Calculations on HfFeCu2 in R3m with r²SCAN (remark: the magnetic order is undecided) yield a magnetization M of 0.4 μ_B/atom. Calculations on Sr2InO3I in P4/nmm with r2SCAN+rVV10 yield a magnetization M of 0.0 μ_B/atom. Calculations on orthorhombic GaCuP in No. 44 with r2SCAN+rVV10 yield a magnetization M of 0.0 μ_B/atom. With r²SCAN, we obtain for monoclinic Sc6Ge in No. 4 (remark: the magnetic order is undecided) a magnetization M of 0.3 μ_B/atom.